Simulation summary

1. AuBa$_2$O$_6$Sc (Fm-3m): MACE-MPA-0 (machine-learned potential) (remark: without LO-TO splitting) top zone-centre optical mode 638 cm-1
2. S$_2$Te$_5$Zn$_7$ (R3m): GAM calculated direct band gap 0.659 eV
3. Ge$_2$MgRh$_2$Y (P-3m1): DFT-HSE06 volume per atom 17.3 A^3/atom
4. Al$_6$Cu$_3$PtRu$_2$ (P4/mmm): DFT-r2SCAN E$_f$ -0.59 eV per atom